First-principles data

r²SCAN gives NaLiP₂O₆ [C2/c] a nearest-neighbour bond length d(P–O) of 1.48 Å, a nearest-neighbour bond length d(Li–O) of 1.92 Å and a nearest-neighbour bond length d(Na–O) of 2.23 Å.
r²SCAN+U gives FrNiCoF₆ [Imma] a nearest-neighbour bond length d(Co–F) of 1.90 Å, a nearest-neighbour bond length d(Ni–F) of 1.97 Å and a nearest-neighbour bond length d(Fr–F) of 3.09 Å.
r²SCAN gives Na₂Cr₂TaSe₆ [C2/m] an electron effective mass m_n* (density of states) of 4.1 mₑ, an effective conduction band density of states (300 K) of 2.1e+20 per cm³, an energy separation to the next conduction band of the same spin of 0.01 eV, an absolute energy difference between the majority- and minority-spin conduction band edges of 0.07 eV, a hole effective mass m_h* of 1.9 mₑ and an effective hole mass for density of states calculations of 3.0 mₑ.
r²SCAN+rVV10 shifted to the HSE06 gap gives C11H11N5O4 [P-1] a direct absorption edge (α = 1 μm⁻¹) of 3.49 eV, a calculated absorption onset relative to the band gap of 0.01 eV, a direct absorption edge (α = 10 μm⁻¹) of 3.50 eV, a 589 nm absorption coefficient due to k-conserving transitions of 0.00 per μm and a limiting efficiency of a 0.5-micrometre-thick solar cell based on the direct absorption spectrum of 1.3 %.
r²SCAN+rVV10 gives C₆H₄Br₂S [P2₁/c] a conduction-band effective mass along b of 3.4 mₑ, a conduction-band effective mass at 7° from [101̄] of 9.4 mₑ and a conduction-band effective mass at 3° from [101] of 20 mₑ.
r²SCAN predicts that CuGa₈ [I4/mmm] has an absorptive part of the interband relative permittivity at 3 eV of 6.2 and an absorptive part of the interband relative permittivity at 5 eV of 1.9.
r²SCAN predicts that ScPd₈ [I4/mmm] has an E_form of -0.42 eV per atom.
r²SCAN predicts that CaIn [Pm-3m] has a mean net atomic charge of Ca from Bader analysis of 1.31 e and a mean net atomic charge of In from Bader analysis of -1.31 e.
r²SCAN predicts that Zr₂Pd₂Al [C2/c] has a mean Zr Bader volume of 15.4 Å³, a mean Pd Bader volume of 22.7 Å³ and a mean Al Bader volume of 14.2 Å³.
r²SCAN predicts that NbV₃Mo [C2/m] has a local magnetic moment on Mo of -0.11 μB.
r²SCAN predicts that YRh₄Zn₃ [P4/mmm] has a shear modulus μ of 66.5 GPa, an E-modulus of 175 GPa, a Poisson's ratio of 0.32, a D_calc of 9.75 g cm⁻³, a bulk modulus under hydrostatic loading of 161 GPa and a universal anisotropy index A^U of 0.20.
r²SCAN predicts that Ca₂LaAl₉ [R3̄m] has an intensity reflection coefficient at 450 nm of 64 %, an intensity reflection coefficient at 550 nm of 64 %, an intensity reflection coefficient at 633 nm of 69 % and an intensity reflection coefficient at 650 nm of 68 %.
r²SCAN predicts that La₄Al [I4/m] (remark: metallic, and in good metals electrons carry most of the heat) has a K/G of 1.80, a v_l of 3.21 km/s, a transverse acoustic velocity of 1.81 km/s, a v_m of 2.01 km/s, a θ_Debye of 189 K and a theoretical minimum κ_L of 0.38 W/(m K).
r²SCAN gives Pd3Ge [Pm-3m] an E_form of -0.35 eV per atom.
r²SCAN gives HfZrB₃ [Cmcm] a mean net atomic charge of Hf from Bader analysis of 1.28 e, a mean net atomic charge of Zr from Bader analysis of 1.67 e and a mean net atomic charge of B from Bader analysis of -0.98 e.
r²SCAN predicts that W2Co9Ni [P4/mmm] has an E_form of 0.13 eV per atom.
r²SCAN gives FeRhIr₂ [Pmm2] a Fe 3d orbital occupancy per atom of 6.5, a mean energy of the filled iron 3d states measured from the Fermi level of -3.53 eV, a Rh 4d orbital occupancy per atom of 8.3, a mean energy of the filled rhodium 4d states measured from the Fermi level of -3.18 eV, an Ir 5d orbital occupancy per atom of 7.9 and a mean energy of the filled iridium 5d states measured from the Fermi level of -3.80 eV.
r²SCAN gives Nb₂Ga₃Al₃ [P4̄m2] a mean imaginary dielectric constant ε₂ due to interband transitions at wavelengths of 800 to 2500 nm of 12.
r²SCAN+rVV10 gives C₉H₂₁CuIN₃ [P1̄] a N 2p orbital occupancy per atom of 3.6, a centroid of the occupied N 2p PDOS (E_VBM = 0) of -5.70 eV, a H 1s orbital occupancy per atom of 0.7, a centroid of the occupied H 1s PDOS (E_VBM = 0) of -6.31 eV, a Cu 3d orbital occupancy per atom of 9.8 and a centroid of the occupied Cu 3d PDOS (E_VBM = 0) of -1.41 eV.
r²SCAN predicts that Eu₃YV₄O₁₆ [C222] has a nearest-neighbour bond length d(V–O) of 1.71 Å, a nearest-neighbour bond length d(Y–O) of 2.32 Å and a nearest-neighbour bond length d(Eu–O) of 2.34 Å.
r²SCAN predicts that TiTaSi₂P₂ [P4mm] has a shear modulus μ of 89.7 GPa, an E-modulus of 227 GPa, a Poisson's ratio of 0.27, a D_calc of 6.45 g cm⁻³, a bulk modulus under hydrostatic loading of 163 GPa and a universal anisotropy index A^U of 1.7.
r²SCAN+rVV10 gives NiGaTe₂ [I4̄2d] a net spin moment of 0.12 Bohr magnetons per atom.
r²SCAN gives RhCu₅Au₄ [P4/mmm] an average volume per atom of 14.2 A^3/atom.
r²SCAN predicts that EuGd₂O₄ [Fd3̄m] has a conduction-band effective mass of 0.82 mₑ.